DFT results

## ScCsS₂ (P6₃/mmc), -1.5% uniaxial deformation along [1-100]
PBEsol results
volume: 24.7 Å^3/atom